First-principles data

- YIn2(BO3)3 [C2/c]: HSE mean atomic volume 10.9 Å³/atom